trigonal Cu2MgTe2 (space group P-3m1) by HSE06+D3 => calculated electronic band gap 1.06 eV
orthorhombic SrMgSnO4 (space group Pmc2_1) by HSE => calculated electronic band gap 4.43 eV
tetragonal copper(I) selenide (space group P4_32_12) by HSE => calculated electronic band gap 1.31 eV; vs experimental value: Cu2Se (phase not stated): band gap 1.2 eV (298 K, direct)
trigonal Li2SnSe2Cl2 (space group P-3m1) by r²SCAN => calculated electronic band gap 1.16 eV
monoclinic RbTiO(NO3)3 (space group P2_1) by HSE => calculated electronic band gap 4.17 eV
Be2ThB2O7 (space group Pmn21) by HSE06 with spin-orbit coupling => calculated electronic band gap 6.46 eV
Pt4Ge3Sb2Te3 (space group P1) by HSE => calculated electronic band gap 0.24 eV
monoclinic K8Pr6Se3S12 (space group P2) by r2SCAN+rVV10 (remark: 4f levels left out) => calculated electronic band gap 0.99 eV
orthorhombic Tl2Ti2O7 (space group P2_12_12_1) by r²SCAN => calculated electronic band gap 0.51 eV
monoclinic BiAuO2 (space group C2/c) by r²SCAN => calculated electronic band gap 1.43 eV
orthorhombic RbAg3Sc2Te5 (space group Cmcm) by HSE => calculated electronic band gap 1.38 eV
rhombohedral Cs8Pb7CdO12 (space group R3) by HSE => calculated electronic band gap 2.46 eV
monoclinic diphosphorus pentoxide (space group C2/c) by HSE => calculated electronic band gap 7.20 eV; vs experimental value: P2O5 (amorphous): optical gap 8.6 eV (UV absorption edge)
Cu5AgAl6Si11P20Se4 (space group P1), no spin by HSE => calculated electronic band gap 1.97 eV
LiTaIr2 (space group Fm-3m) by r²SCAN => calculated electronic band gap 0.00 eV
orthorhombic Li2CuVSe2S2 (space group Cmm2) by HSE => calculated electronic band gap 2.18 eV
monoclinic Li2Mg2GaAlN4 (space group P2_1) by HSE => calculated electronic band gap 4.05 eV
orthorhombic PbLa2O5 (space group Pnma) by r²SCAN => calculated electronic band gap 2.12 eV
hexagonal aluminum monoselenide (space group P6_3/mmc) by HSE06+D3 => calculated electronic band gap 1.62 eV
hexagonal WTe (space group P6_3/m) by HSE => calculated electronic band gap 0.00 eV
tetragonal RbCuGeS3 (space group P4cc) by HSE => calculated electronic band gap 2.94 eV
rhombohedral MgAs2Te2Se2 (space group R-3m) by HSE => calculated electronic band gap 0.97 eV
rhombohedral AsTeI (space group R3m) by HSE06+D3 => calculated electronic band gap 1.34 eV
rhombohedral molybdenum diboride (space group R-3m) by r²SCAN => calculated electronic band gap 0.00 eV; vs experimental value: MoB2 (phase not stated): band gap 0 eV (a metal, no gap)